DFT results

r2SCAN+rVV10 gives the reaction PH3(g) + H* → PH2* + H2(g) (exchange with a surface group; the two bonds swap partners) at a surface Sn atom next to Ge on H-passivated Ge(001)-(2×1) (surface supercell of 2.56 nm²) a TS distance between the P and Sn atoms that become bonded of 2.90 Å, a TS distance between the two H atoms that become bonded of 0.98 Å, a R(P-H) in the transition-state geometry, bond broken of 1.69 Å, a R(Sn-H) in the transition-state geometry, bond broken of 2.05 Å and a lower bound on the magnitude of the imaginary frequency at the transition state of 1023 cm-1.